Relaxed structures from a DFT study of interstitial Cu at the perfect screw dislocation in ZnSe (F-43m)

They can include metastable forms and reference structures, such as a clean host or a free molecule. Learned potentials proposed many of the starting structures, and made any amorphous part.

The defect in the dipole's cell (CuSe288Zn288, charge -1), relaxed in r2SCAN:
577
Lattice="21.2817 -19.6264 2.0022 20.5827 19.6264 -2.0039 0 0 16.0278" pbc="T T T"
Zn 30.06 10.238 -0.947
Se 13.801 9.329 -0.806
Zn 13.812 6.877 -0.699
Se 27.722 9.483 -0.749
Se 25.417 6.181 -0.57
Se 20.764 9.391 -0.56
Zn 16.114 10.156 -0.64
Zn 23.072 10.235 -0.591
Se 16.111 12.604 -0.622
Zn 25.376 13.527 -0.615
Se 18.464 6.088 -0.532
Zn 20.769 6.937 -0.503
Se 23.067 12.691 -0.53
Zn 18.413 13.449 -0.515
Zn 18.486 3.635 -0.36
Se 18.394 15.897 -0.363
Zn 20.685 16.749 -0.336
Se 20.607 19.197 -0.066
Zn 16.34 0.342 0.036
Zn 23.196 0.434 -0.018
Zn 40.708 0.39 -0.035
Se 14.078 -0.514 0.144
Zn 29.729 0.699 0.247
Zn 21.026 -2.881 0.302
Se 5.661 2.925 0.316
Se 25.673 -3.666 0.39
Zn 14.105 -2.933 0.532
Zn 27.992 -2.839 0.452
Zn 35.837 3.561 0.495
Zn 7.931 3.803 0.585
Se 33.559 2.685 0.717
Se 7.966 6.229 0.711
Se 30.408 -6.937 0.79
Zn 11.803 -6.168 0.915
Se 11.798 -3.729 0.938
Zn 31.249 6.947 0.919
Se 10.301 9.391 0.948
Se 31.231 9.41 1.022
Zn 32.744 -6.177 1.094
Se 32.753 -3.737 1.093
Zn 10.315 6.939 1.051
Se 9.467 -6.93 1.171
Se 28.894 6.266 1.22
Zn 12.636 10.16 1.169
Se 12.677 2.724 1.305
Zn 28.934 3.831 1.315
Se 14.974 6.043 1.336
Zn 26.557 10.279 1.281
Zn 7.101 -2.852 1.44
Zn 31.762 -0.104 1.356
Zn 24.251 6.986 1.437
Se 17.282 9.342 1.375
Se 24.246 9.441 1.403
Zn 19.589 10.189 1.44
Se 26.556 12.734 1.365
Zn 14.942 13.426 1.371
Zn 35.048 -2.884 1.511
Zn 14.982 3.578 1.511
Se 21.944 6.14 1.507
Zn 17.284 6.887 1.451
Se 19.585 12.642 1.484
Zn 21.889 13.488 1.487
Se 4.774 -3.64 1.555
Se 26.634 2.903 1.584
Se 21.866 15.942 1.644
Se 19.672 2.832 1.671
Zn 21.968 3.687 1.671
Se 6.886 -0.375 1.83
Se 34.992 -0.471 1.891
Zn 2.294 0.44 1.929
Zn 26.609 0.433 1.933
Se 24.328 -0.4 2.018
Zn 19.779 0.39 2.002
Zn 37.258 0.351 1.972
Se 17.505 -0.475 2.061
Zn 12.785 0.285 2.052
Se 20.019 -16.793 2.295
Zn 22.304 -15.933 2.274
Se 22.201 -3.69 2.326
Zn 17.565 -2.919 2.349
Zn 8.989 0.637 2.253
Zn 4.484 3.749 2.332
Se 22.289 -13.483 2.45
Zn 24.503 -2.836 2.359
Se 37.12 2.792 2.422
Zn 17.613 -12.744 2.524
Zn 24.587 -12.631 2.505
Zn 19.928 -9.439 2.534
Se 19.927 -6.986 2.503
Zn 22.232 -6.139 2.484
Se 15.273 -3.762 2.527
Se 29.255 -3.62 2.534
Se 17.624 -10.283 2.611
Se 24.593 -10.182 2.555
Se 26.909 -6.894 2.595
Zn 15.285 -6.205 2.636
Se 9.14 3.01 2.613
Se 15.31 -13.582 2.651
Zn 26.905 -9.343 2.677
Zn 29.236 -6.074 2.745
Zn 29.818 0.766 2.715
Zn 32.479 3.667 2.747
Zn 12.977 -9.449 2.821
Se 12.97 -6.999 2.889
Se 32.424 6.132 2.888
Zn 10.649 -2.85 2.97
Se 33.915 -7.024 3.122
Zn 31.627 -2.985 3.113
Se 11.481 6.085 3.102
Zn 30.062 10.239 3.062
Zn 8.303 -6.091 3.214
Se 10.779 -0.45 3.218
Zn 11.525 3.627 3.214
Se 13.799 9.328 3.201
Se 30.107 3.11 3.322
Zn 13.812 6.876 3.307
Zn 27.727 7.028 3.254
Se 27.725 9.478 3.265
Se 8.306 -3.626 3.385
Se 25.423 6.181 3.433
Se 20.763 9.393 3.445
Zn 16.113 10.154 3.365
Zn 23.071 10.236 3.415
Se 16.111 12.602 3.382
Zn 25.376 13.528 3.392
Se 36.217 -3.76 3.508
Se 18.463 6.09 3.473
Zn 20.768 6.939 3.5
Se 23.067 12.692 3.476
Zn 18.413 13.449 3.49
Zn 3.583 -2.843 3.593
Se 16.189 2.778 3.566
Zn 18.484 3.637 3.644
Zn 25.452 3.726 3.56
Se 18.396 15.898 3.644
Zn 38.504 -2.909 3.656
Se 31.74 -0.626 3.677
Se 23.148 2.883 3.687
Zn 20.687 16.751 3.671
Se 38.455 -0.466 3.945
Se 3.461 -0.391 3.898
Se 27.893 -0.312 3.935
Zn 5.715 0.503 3.882
Se 20.61 19.199 3.941
Se 20.936 -0.43 4.031
Zn 16.34 0.344 4.043
Zn 33.96 0.289 4.048
Zn 23.213 0.439 4.001
Zn 40.723 0.397 3.967
Se 14.078 -0.513 4.151
Se 23.486 -16.746 4.256
Zn 18.825 -15.982 4.328
Zn 21.034 -2.875 4.309
Se 5.66 2.925 4.323
Se 18.739 -3.727 4.363
Se 25.725 -3.619 4.387
Zn 28.044 -2.746 4.434
Se 18.812 -13.528 4.505
Se 25.764 -13.436 4.509
Zn 21.111 -12.68 4.463
Se 21.114 -10.226 4.532
Se 23.424 -6.923 4.498
Zn 18.761 -6.176 4.505
Zn 14.105 -2.931 4.54
Zn 35.924 3.596 4.483
Zn 16.462 -9.462 4.629
Zn 23.42 -9.376 4.551
Se 16.457 -7.012 4.629
Zn 25.737 -6.073 4.571
Zn 7.93 3.802 4.592
Zn 14.162 -12.724 4.682
Zn 28.067 -12.598 4.696
Se 28.075 -10.157 4.702
Se 33.636 2.735 4.673
Se 7.965 6.228 4.718
Se 14.149 -10.267 4.798
Se 30.408 -6.94 4.795
Zn 30.409 -9.389 4.915
Zn 11.804 -6.166 4.923
Se 11.799 -3.728 4.946
Zn 31.247 6.946 4.929
Se 10.3 9.389 4.955
Se 31.23 9.407 5.034
Zn 32.761 -6.238 5.124
Zn 10.313 6.937 5.059
Se 9.468 -6.929 5.18
Se 32.78 -3.821 5.159
Se 28.896 6.245 5.246
Zn 12.639 10.14 5.189
Se 12.674 2.724 5.311
Zn 28.888 3.801 5.328
Se 14.972 6.042 5.342
Zn 26.555 10.28 5.287
Zn 7.101 -2.852 5.447
Zn 24.25 6.984 5.437
Se 17.281 9.341 5.381
Se 24.245 9.44 5.408
Zn 19.588 10.189 5.446
Se 26.555 12.735 5.372
Zn 14.95 13.405 5.387
Zn 35.063 -2.94 5.523
Zn 14.979 3.577 5.516
Se 21.942 6.143 5.511
Zn 17.282 6.887 5.456
Se 19.585 12.642 5.489
Zn 21.888 13.488 5.493
Se 4.773 -3.639 5.562
Se 26.605 2.938 5.593
Se 19.672 2.835 5.675
Zn 21.968 3.692 5.666
Se 21.866 15.942 5.651
Se 6.884 -0.374 5.836
Zn 2.298 0.442 5.936
Zn 26.69 0.499 5.884
Se 35.091 -0.533 6.005
Se 24.409 -0.38 6.013
Zn 37.328 0.346 6
Zn 19.778 0.393 6.007
Se 17.505 -0.473 6.068
Zn 12.781 0.285 6.058
Se 20.025 -16.787 6.299
Zn 22.31 -15.928 6.281
Se 22.223 -3.676 6.33
Zn 8.987 0.637 6.26
Zn 4.485 3.751 6.339
Zn 17.566 -2.917 6.356
Zn 24.53 -2.825 6.353
Se 37.139 2.788 6.433
Se 22.292 -13.479 6.456
Zn 17.634 -12.729 6.532
Zn 24.591 -12.626 6.511
Zn 19.939 -9.429 6.54
Se 19.938 -6.976 6.509
Zn 22.244 -6.128 6.488
Se 15.274 -3.761 6.535
Se 29.245 -3.61 6.54
Se 17.633 -10.272 6.618
Se 24.596 -10.177 6.562
Se 26.912 -6.886 6.6
Zn 15.286 -6.204 6.643
Se 9.139 3.01 6.62
Se 15.329 -13.561 6.655
Zn 26.907 -9.336 6.682
Zn 29.241 -6.065 6.747
Zn 12.977 -9.449 6.829
Zn 32.479 3.601 6.761
Se 12.97 -6.999 6.898
Se 32.415 6.076 6.882
Zn 10.648 -2.85 6.978
Zn 31.587 -2.913 7.104
Se 31.777 -0.526 7.077
Se 11.48 6.082 7.109
Zn 30.06 10.238 7.07
Se 33.924 -7.049 7.154
Zn 8.302 -6.09 7.221
Se 10.776 -0.45 7.225
Zn 11.524 3.625 7.222
Se 13.804 9.318 7.217
Se 30.083 3.007 7.312
Zn 13.813 6.868 7.319
Zn 27.719 7.033 7.26
Se 27.722 9.48 7.273
Se 8.304 -3.626 7.392
Se 25.414 6.19 7.443
Zn 16.117 10.145 7.376
Zn 23.069 10.237 7.419
Se 16.118 12.591 7.397
Zn 25.374 13.529 7.398
Se 36.228 -3.784 7.528
Se 18.46 6.092 7.479
Zn 20.765 6.94 7.505
Se 20.761 9.394 7.452
Se 23.065 12.692 7.483
Zn 18.417 13.443 7.501
Zn 3.583 -2.842 7.6
Se 16.185 2.778 7.571
Zn 18.48 3.639 7.646
Zn 25.424 3.74 7.582
Zn 38.51 -2.92 7.67
Zn 29.895 0.648 7.66
Se 23.134 2.882 7.69
Se 18.401 15.89 7.657
Zn 20.689 16.748 7.681
Se 3.462 -0.39 7.907
Zn 5.715 0.504 7.89
Se 38.481 -0.477 7.978
Se 20.951 -0.428 8.026
Se 27.785 -0.377 8.003
Zn 16.334 0.344 8.045
Zn 23.233 0.438 7.982
Zn 40.742 0.396 7.986
Se 20.617 19.195 7.959
Zn 33.77 0.299 8.101
Se 14.073 -0.514 8.156
Se 23.488 -16.744 8.263
Zn 18.841 -15.98 8.339
Zn 21.039 -2.874 8.311
Se 5.66 2.926 8.33
Se 18.742 -3.728 8.367
Se 25.711 -3.633 8.4
Se 18.817 -13.526 8.515
Se 25.765 -13.433 8.516
Zn 21.116 -12.679 8.472
Se 21.115 -10.226 8.54
Se 23.42 -6.927 8.505
Zn 18.761 -6.178 8.51
Zn 14.103 -2.932 8.546
Zn 28.046 -2.834 8.483
Zn 35.928 3.587 8.491
Zn 16.457 -9.469 8.636
Zn 23.42 -9.379 8.558
Se 16.456 -7.017 8.635
Zn 25.732 -6.087 8.579
Zn 7.929 3.803 8.599
Zn 14.154 -12.743 8.689
Zn 28.068 -12.594 8.702
Se 28.076 -10.152 8.707
Se 33.624 2.745 8.705
Se 7.965 6.229 8.724
Se 14.142 -10.284 8.804
Se 30.407 -6.933 8.799
Zn 30.412 -9.384 8.92
Zn 11.803 -6.167 8.931
Zn 31.249 6.927 8.928
Se 11.797 -3.729 8.953
Se 10.3 9.39 8.959
Se 31.228 9.39 9.034
Zn 32.75 -6.197 9.119
Se 32.755 -3.771 9.137
Zn 10.314 6.938 9.064
Se 9.467 -6.931 9.187
Se 28.895 6.228 9.24
Zn 12.635 10.154 9.19
Se 12.675 2.723 9.32
Zn 28.866 3.795 9.33
Zn 26.551 10.283 9.294
Se 14.974 6.04 9.354
Zn 24.239 6.991 9.446
Se 17.283 9.339 9.394
Se 24.24 9.444 9.415
Se 26.553 12.737 9.378
Zn 14.946 13.409 9.39
Zn 7.1 -2.851 9.454
Zn 35.05 -2.94 9.521
Zn 14.982 3.575 9.527
Se 21.936 6.143 9.516
Zn 17.284 6.884 9.468
Zn 19.589 10.186 9.456
Se 19.587 12.639 9.501
Zn 21.889 13.486 9.503
Se 4.773 -3.638 9.569
Se 26.586 2.929 9.601
Se 19.662 2.832 9.678
Zn 21.954 3.692 9.672
Se 21.867 15.939 9.662
Se 6.885 -0.374 9.844
Zn 2.302 0.44 9.947
Se 35.044 -0.53 9.974
Se 24.367 -0.393 10.026
Zn 37.293 0.343 9.998
Zn 19.771 0.389 9.996
Zn 26.627 0.499 9.962
Se 17.499 -0.477 10.066
Zn 12.782 0.285 10.066
Se 20.029 -16.789 10.313
Zn 22.313 -15.928 10.291
Se 22.211 -3.684 10.338
Zn 8.988 0.638 10.267
Zn 4.484 3.748 10.348
Zn 17.564 -2.921 10.359
Zn 24.516 -2.838 10.367
Se 37.125 2.782 10.447
Se 22.293 -13.48 10.465
Zn 17.629 -12.734 10.539
Zn 24.591 -12.628 10.519
Zn 19.934 -9.434 10.547
Se 19.932 -6.981 10.516
Zn 22.238 -6.135 10.496
Se 15.271 -3.765 10.54
Se 17.628 -10.277 10.625
Se 24.594 -10.179 10.57
Se 26.908 -6.892 10.61
Zn 15.283 -6.209 10.649
Se 29.242 -3.625 10.57
Se 9.14 3.011 10.627
Se 15.323 -13.571 10.663
Zn 26.906 -9.341 10.69
Zn 12.974 -9.457 10.835
Zn 29.24 -6.083 10.76
Zn 32.458 3.615 10.803
Se 12.967 -7.006 10.903
Se 32.407 6.085 10.895
Zn 10.647 -2.851 10.985
Se 31.732 -0.484 11.012
Se 33.916 -7.032 11.147
Zn 31.584 -2.88 11.094
Se 11.481 6.086 11.116
Zn 30.06 10.23 11.073
Zn 8.301 -6.091 11.229
Se 10.776 -0.45 11.233
Zn 11.525 3.628 11.229
Se 13.8 9.328 11.221
Se 30.059 3.016 11.315
Zn 13.812 6.877 11.325
Zn 27.715 7.027 11.261
Se 27.721 9.475 11.272
Se 8.304 -3.626 11.399
Se 25.407 6.192 11.445
Zn 16.114 10.153 11.384
Zn 23.069 10.235 11.431
Se 16.111 12.6 11.406
Zn 25.374 13.529 11.406
Se 36.221 -3.782 11.525
Se 18.462 6.087 11.49
Zn 20.767 6.936 11.517
Se 20.762 9.39 11.462
Se 23.066 12.691 11.492
Zn 18.413 13.446 11.508
Zn 3.582 -2.843 11.608
Se 16.188 2.775 11.581
Zn 25.405 3.745 11.594
Zn 38.503 -2.918 11.673
Zn 29.866 0.662 11.723
Se 23.117 2.881 11.692
Zn 18.484 3.634 11.659
Se 18.394 15.893 11.662
Zn 20.684 16.747 11.687
Se 3.464 -0.392 11.918
Zn 5.716 0.504 11.899
Se 38.455 -0.478 11.977
Se 20.911 -0.438 12.026
Se 27.764 -0.386 12.015
Zn 23.179 0.437 11.984
Zn 40.719 0.39 11.99
Se 20.606 19.194 11.962
Zn 16.338 0.34 12.052
Zn 33.747 0.301 12.076
Se 14.076 -0.516 12.163
Se 23.487 -16.746 12.274
Zn 18.831 -15.987 12.35
Zn 21.026 -2.882 12.318
Se 5.662 2.925 12.338
Se 18.731 -3.735 12.374
Se 25.696 -3.641 12.413
Se 18.81 -13.533 12.522
Se 25.764 -13.436 12.524
Zn 21.109 -12.685 12.479
Se 21.109 -10.232 12.547
Se 23.413 -6.934 12.513
Zn 18.754 -6.184 12.518
Zn 28.025 -2.847 12.506
Zn 35.897 3.577 12.509
Zn 16.453 -9.474 12.644
Zn 23.415 -9.386 12.566
Se 16.45 -7.022 12.642
Zn 25.725 -6.096 12.589
Zn 14.103 -2.935 12.552
Zn 7.931 3.803 12.607
Zn 14.15 -12.748 12.701
Zn 28.068 -12.599 12.71
Se 28.075 -10.158 12.714
Se 33.597 2.738 12.729
Se 7.966 6.229 12.732
Se 14.138 -10.288 12.811
Se 30.405 -6.944 12.808
Zn 30.412 -9.392 12.927
Zn 11.802 -6.171 12.937
Zn 31.241 6.929 12.949
Se 11.797 -3.732 12.958
Se 10.301 9.392 12.969
Se 31.226 9.392 13.043
Zn 32.743 -6.188 13.114
Se 32.75 -3.761 13.12
Zn 10.315 6.94 13.072
Se 9.466 -6.937 13.192
Se 28.884 6.238 13.241
Zn 12.633 10.166 13.195
Se 12.677 2.724 13.326
Zn 26.553 10.281 13.298
Zn 28.847 3.805 13.352
Se 14.974 6.041 13.359
Se 17.283 9.34 13.399
Se 24.244 9.439 13.424
Se 26.555 12.735 13.383
Zn 14.941 13.43 13.398
Zn 7.101 -2.851 13.461
Zn 35.048 -2.92 13.514
Zn 14.982 3.576 13.534
Se 21.94 6.139 13.528
Zn 17.284 6.885 13.475
Zn 24.246 6.984 13.462
Zn 19.589 10.187 13.463
Se 19.586 12.64 13.507
Zn 21.889 13.487 13.51
Se 4.774 -3.639 13.577
Se 26.563 2.93 13.597
Se 19.669 2.83 13.691
Zn 21.965 3.687 13.693
Se 21.866 15.94 13.667
Se 6.887 -0.374 13.852
Zn 26.557 0.499 13.935
Se 35.002 -0.531 13.957
Se 24.305 -0.402 14.012
Zn 37.245 0.339 13.998
Zn 2.293 0.438 13.954
Zn 19.771 0.387 14.016
Se 17.498 -0.479 14.079
Zn 12.786 0.285 14.073
Se 20.017 -16.794 14.324
Zn 22.303 -15.935 14.299
Se 22.196 -3.693 14.345
Zn 8.991 0.637 14.274
Zn 17.561 -2.923 14.368
Zn 24.498 -2.841 14.378
Zn 4.484 3.748 14.354
Se 22.287 -13.486 14.472
Zn 17.619 -12.741 14.547
Zn 24.586 -12.635 14.526
Se 19.924 -6.988 14.523
Zn 22.229 -6.142 14.503
Se 15.27 -3.767 14.547
Se 37.1 2.777 14.463
Se 17.622 -10.283 14.632
Se 24.589 -10.187 14.577
Zn 19.928 -9.441 14.555
Se 26.9 -6.905 14.617
Se 29.228 -3.651 14.572
Se 9.141 3.01 14.634
Se 15.313 -13.577 14.673
Zn 26.901 -9.352 14.697
Zn 15.281 -6.21 14.657
Zn 12.972 -9.459 14.843
Zn 29.231 -6.1 14.768
Se 12.966 -7.007 14.91
Zn 32.389 3.589 14.858
Se 32.399 6.076 14.906
Zn 10.649 -2.851 14.991
Se 31.613 -0.478 14.984
Se 33.912 -7.016 15.149
Zn 31.569 -2.882 15.067
Se 11.481 6.085 15.123
Zn 8.302 -6.092 15.233
Se 10.78 -0.451 15.239
Zn 11.526 3.627 15.236
Se 30.017 2.969 15.285
Zn 27.717 7.036 15.268
Se 8.305 -3.627 15.405
Se 36.206 -3.759 15.537
Zn 3.582 -2.844 15.615
Se 16.19 2.776 15.588
Zn 25.441 3.727 15.632
Zn 38.495 -2.914 15.678
Se 23.139 2.879 15.712
Se 3.463 -0.392 15.922
Se 27.629 -0.438 15.931
Zn 5.716 0.503 15.905
Se 38.44 -0.472 15.973
Se 20.921 -0.436 16.044
Cu 33.748 0.141 15.964
Se 23.486 -16.747 16.279
Zn 18.805 -15.995 16.358
Se 18.731 -3.735 16.383
Se 18.803 -13.539 16.529
Se 25.764 -13.436 16.531
Zn 21.103 -12.691 16.486
Se 23.402 -6.945 16.52
Zn 18.754 -6.184 16.526
Se 21.104 -10.238 16.554
Zn 23.409 -9.394 16.573
Se 16.45 -7.023 16.65
Zn 25.714 -6.11 16.596
Zn 14.137 -12.754 16.712
Zn 28.068 -12.597 16.717
Se 28.077 -10.156 16.723
Zn 16.45 -9.475 16.652
Se 14.137 -10.291 16.819
Zn 30.413 -9.388 16.937
